Within DFT (r2SCAN), the (110) surface of La2IrPd [P4/mmm] (10.1 Å film) is found to have an avg. NN distance r_NN of 2.885 Å, a slab thickness d between the centres of the outermost atoms of 7.839 Å and a shortest interatomic contact of 2.844 Å.